We ran r²SCAN on a MoVC2(10-10) slab [P-3m1] (12.4 Å film) and found that its work function is 4.58 eV. When the (001) surface of Li2AuSn2 [I41/amd] (4.9 Å film) is calculated with HSE, the work function is 3.38 eV. We ran GGA-PBEsol on a hexagonal HoH3O3(0001) slab (3.5 Å film) and found that its work function is 3.52 eV. When a BaCuBiAs(100) slab [P4/nmm] (6.5 Å film) is calculated with HSE, the work function is 3.64 eV. We ran GGA-PBEsol on a ScZrRuIr(110) slab [F-43m] (11.4 Å film) and found that its work function is 4.22 eV. When a FeCo2B(010) slab [Pnma] (16.3 Å film) is calculated with HISS (remark: doubtful), the work function is 4.05 eV. When a ScPt2Zn(10-10) slab [P63/mmc] (11.1 Å film) is calculated with GGA-PBEsol, the work function is 4.23 eV. When a CaRuGa2(11-20) slab [R-3m] (8.4 Å film) is calculated with r²SCAN, the work function is 4.31 eV. When a (11-20) film of SrCuAs (about 8 Å thick (on the ordered crystal's own axes), with Sb for the outermost As) is calculated with BLYP, the work function is 2.69 eV. When the (11-20) surface of Ca2BiS [R-3m] (6.0 Å film) is calculated with optPBE-vdW, the work function is 2.74 eV. We ran HSE on a Pd2Te3(10-10) slab [P-3m1] (14.2 Å film) and found that its work function is 4.91 eV. We ran r2SCAN+rVV10 on a KAgF3(100) slab [Pnma] (6.2 Å film) and found that its work function is 6.34 eV. When the (11-20) surface of BaSrPdGa [R3m] (8.9 Å film) is calculated with GGA-PBEsol, the work function is 2.89 eV. We ran BEEF-vdW on a ScRu4Sn6(100) slab [I-42m] (10.2 Å film) and found that its work function is 4.40 eV. When a Ti2NAs(11-20) slab [R3m] (7.8 Å film) is calculated with r²SCAN, the work function is 4.24 eV. We ran GGA-PBEsol on a CrRu2(10-10) slab [P63/mmc] (7.1 Å film) and found that its work function is 4.38 eV.